compound & space group & theory & remark & result \\
\hline
Zn$_{3}$Se$_{2}$Te & Pmm2 & Stillinger-Weber (force field) & - & lowest zone-center optical phonon frequency (negative if imaginary) 53.96 1/cm \\
Ba$_{2}$Co$_{3}$S$_{5}$ (barium cobalt sulfide) & Cmmm & PBEsol & not the ground state; doubtful: it relaxed to a cell whose proportions differ from the given one's by over 8% & cell volume per atom 21.9 Å^3/atom \\